HSE06 hybrid DFT predicts that O vacancy in a-InGaZnO₄ (quench rate 270 K/ps) (remark: a learned potential made the glass; not checked against measurements) has a standard deviation among sites of the lowest single-hop migration barrier of the vacancy, charge state +2 of 0.32 eV.